First-principles data

At the r2SCAN level, a Rh$_{4}$InAs$_{3}$(10$\bar{1}$) slab [Pm, monoclinic] shows a surface energy σ of 1.30 J m-2.
At the r2SCAN+U level, a BaNi$_{2}$(AsO$_{4}$)$_{2}$(01$\bar{1}$5) slab [R$\bar{3}$, rhombohedral] shows a surface energy σ of 0.81 J m-2.
According to r2SCAN+rVV10, a chalcopyrite CdSnP$_{2}$(001) slab (remark: may be polar) has a surface energy σ of 0.93 J m-2.
According to r2SCAN, a TaAu$_{2}$(21$\bar{3}$1) slab [P6/mmm, hexagonal] has a surface energy σ of 1.87 J m-2.
At the r2SCAN level, a tetragonal CaTiO$_{3}$(100) slab [I4/mcm, tetragonal] shows a surface energy σ of 1.16 J m-2.
At the r2SCAN level, an Y$_{2}$FeCo$_{2}$(021) slab [Cmce, orthorhombic] shows a surface energy σ of 1.41 J m-2.
According to r2SCAN, a Fe$_{6}$Si$_{2}$B(30$\bar{3}$1) slab [P$\bar{6}$2m, hexagonal] has a surface energy σ of 2.40 J m-2.
At the r2SCAN level, a Na$_{2}$BSO$_{4}$F$_{3}$(001) slab [P$\bar{1}$, triclinic] shows a surface energy σ of 0.25 J m-2.
According to PBEsol, a CuTi$_{4}$Se$_{8}$(01$\bar{1}$1) slab [P$\bar{3}$m1, trigonal] has a surface energy σ of 0.39 J m-2.
At the r2SCAN level, a Ta$_{2}$SbO$_{6}$F(010) slab [Imma, orthorhombic] (remark: perhaps lowered by a distortion) shows a surface energy σ of 0.42 J m-2.
At the r2SCAN level, a Ca$_{2}$Nb$_{2}$O$_{7}$(010) slab [Cmcm, orthorhombic] shows a surface energy σ of 0.70 J m-2.
At the r2SCAN+rVV10 level, a SbSeBr(001) slab [Pnma, orthorhombic] shows a surface energy σ of 0.28 J m-2.
According to r2SCAN, the (131) surface of HfTa3Ga2 [Fmm2] has a surface energy σ of 2.45 J m-2.
According to r2SCAN, the (103) surface of Sr3Ni2H9 [I4/mmm] has a surface energy σ of 0.70 J m-2.
According to r2SCAN, a RhAg$_{8}$(301) slab [I4/mmm, tetragonal] has a surface energy σ of 1.01 J m-2.
According to r2SCAN+rVV10, a Se$_{2}$I$_{2}$(100) slab [Aea2, orthorhombic] has a surface energy σ of 0.19 J m-2.